DFT results

Within r²SCAN, diffusion of the interstitial C along the (211) twin boundary in C11b WSi2 (remark: not checked against measurements; some host atoms leave their sites in the lowest form) is found to have an E_seg relative to the same defect in bulk WSi2 (negative = bound) of -2.79 eV.